Simulation summary

PET-OMat-S (machine-learned potential) predicts that WNbAl6 (P4/mmm) has a lowest zone-center optical phonon frequency (negative if imaginary) of 114.4 cm^-1.
PET-OMAD-S (machine-learned potential) predicts that PbLi2NP (#123) has a lowest zone-center optical phonon frequency (negative if imaginary) of -107.2 cm^-1.
MACE-MPA-0 (machine-learned potential) predicts that Ti5C2N3 (#166) has a lowest zone-center optical phonon frequency (negative if imaginary) of 131.9 cm^-1.
PBE gives lutetium fluoride (#164) (under biaxial strain of +2.4% in the (0001) plane) (remark: doubtful) a lowest zone-center optical phonon frequency (negative if imaginary) of 109.6 cm^-1.
PET-OMAD-S (machine-learned potential) gives MoNbTiSi6 (#3) a lowest zone-center optical phonon frequency (negative if imaginary) of 146.1 cm^-1.
PET-OMat-S (machine-learned potential) gives PdCoSi2 (#4) a lowest zone-center optical phonon frequency (negative if imaginary) of 97.32 cm^-1.
EAM (force field) gives 4H-Cu (P63/mmc) a lowest zone-center optical phonon frequency (negative if imaginary) of 67.25 cm^-1.
Tersoff (force field) predicts that ordered Ge0.25Si0.75 (#10) ((100) in-plane biaxial strain of -2.4%, no out-of-plane cell relaxation) has a lowest zone-center optical phonon frequency (negative if imaginary) of 136.6 cm^-1.
PBE predicts that Cu3CdS3Se (#38) has a lowest zone-center optical phonon frequency (negative if imaginary) of 40.28 cm^-1.
SevenNet-0 (machine-learned potential) gives MnCr2Sb3 (#164) a lowest zone-center optical phonon frequency (negative if imaginary) of 53.92 cm^-1.
PET-OMAD-S+D3(BJ) (machine-learned potential) gives ordered YSc0.5In0.5N2 (#139) ((110) in-plane biaxial strain of +2%, no out-of-plane cell relaxation) a lowest zone-center optical phonon frequency (negative if imaginary) of 87.06 cm^-1.
PBEsol predicts that inverse perovskite InLa3N (under biaxial strain of -2% in the (001) plane) has a lowest zone-center optical phonon frequency (negative if imaginary) of 75.99 cm^-1.
PBEsol gives ordered CdS0.75Se0.25 (#6) a lowest zone-center optical phonon frequency (negative if imaginary) of 35.64 cm^-1.
MACE-MPA-0 (machine-learned potential) gives ordered Mg0.75Cd0.125Zn0.125S (#65) a lowest zone-center optical phonon frequency (negative if imaginary) of 54.37 cm^-1.
rigid-ion Morse (force field) predicts that sapphire (aluminum oxide) (at 15 gigapascals) has a lowest zone-center optical phonon frequency (negative if imaginary) of 289.2 cm^-1.
r2SCAN+D3(BJ)-ATM gives GaAl5P6 (#157) (under biaxial strain of +0.8% in the (0001) plane) a lowest zone-center optical phonon frequency (negative if imaginary) of 103.3 cm^-1.